When Tb7CoI12 [R-3] is calculated with r2SCAN+rVV10, the elastic constant (C15) is -0.6 GPa.

We ran HSE on WMoTeSeS2 [P3m1] and found that its calculated band gap is 0.00 eV.